G0W0 from r²SCAN gives Pb2P2O7 (P-1) (start: r²SCAN) a lowest direct r2SCAN+G0W0 bandgap of 6.08 eV and a smallest vertical gap minus band gap by single-shot GW on r2SCAN orbitals of 0.10 eV.
G0W0 from r²SCAN predicts that 2H-WTe2 (P63/mmc) (start: r²SCAN) has a lowest direct r2SCAN+G0W0 bandgap of 1.32 eV and a smallest vertical gap minus band gap by single-shot GW on r2SCAN orbitals of 0.06 eV.
G0W0 from r²SCAN gives Ba2ZnSb2 (Ibam) (start: r²SCAN) a lowest direct r2SCAN+G0W0 bandgap of 1.18 eV and a smallest vertical gap minus band gap by single-shot GW on r2SCAN orbitals of 0.20 eV.
G0W0 from r²SCAN predicts that rutile germanium(IV) oxide (start: r²SCAN) has a lowest direct r2SCAN+G0W0 bandgap of 4.40 eV and a smallest vertical gap minus band gap by single-shot GW on r2SCAN orbitals of 0.00 eV. As measured, GeO2 (P42/mnm) has a band gap of 4.68 eV (rutile).
G0W0 from r²SCAN predicts that Ga2O3 (Pbcn) (start: r²SCAN) has a lowest direct r2SCAN+G0W0 bandgap of 5.15 eV and a smallest vertical gap minus band gap by single-shot GW on r2SCAN orbitals of 0.19 eV. Experimentally, Ga2O3 (β, C2/m) has a smallest direct gap of 4.9 eV (ARPES).
G0W0 from r²SCAN gives Ga<sub>2</sub>SiTe (I-42d) (start: r²SCAN) a lowest direct r2SCAN+G0W0 bandgap of 1.65 eV and a smallest vertical gap minus band gap by single-shot GW on r2SCAN orbitals of 0.12 eV.
G0W0 from r²SCAN gives CdAl2GeN4 (I-42m) (start: r²SCAN) a lowest direct r2SCAN+G0W0 bandgap of 3.74 eV and a smallest vertical gap minus band gap by single-shot GW on r2SCAN orbitals of 0.04 eV.
G0W0 from r²SCAN predicts that Au<sub>2</sub>BaO<sub>4</sub> (I4<sub>1</sub>/a) (start: r²SCAN) has a lowest direct r2SCAN+G0W0 bandgap of 3.19 eV and a smallest vertical gap minus band gap by single-shot GW on r2SCAN orbitals of 0.03 eV.
G0W0 from r²SCAN predicts that CuRb<sub>2</sub>S<sub>4</sub>Ta (Fddd) (start: r²SCAN) has a lowest direct r2SCAN+G0W0 bandgap of 3.93 eV and a smallest vertical gap minus band gap by single-shot GW on r2SCAN orbitals of 0.19 eV.
G0W0 from r²SCAN predicts that Lu<sub>2</sub>S<sub>2</sub>Se (Immm) (start: r²SCAN) has a lowest direct r2SCAN+G0W0 bandgap of 3.72 eV and a smallest vertical gap minus band gap by single-shot GW on r2SCAN orbitals of 0.63 eV.
G0W0 from r²SCAN gives alpha-Ga<sub>4</sub>GeO<sub>8</sub> (C2/m) (start: r²SCAN) a lowest direct r2SCAN+G0W0 bandgap of 5.14 eV and a smallest vertical gap minus band gap by single-shot GW on r2SCAN orbitals of 0.03 eV.
G0W0 from r²SCAN gives BiO<sub>19</sub>Ta<sub>7</sub> (P-6c2) (start: r²SCAN) a lowest direct r2SCAN+G0W0 bandgap of 4.82 eV and a smallest vertical gap minus band gap by single-shot GW on r2SCAN orbitals of 0.04 eV.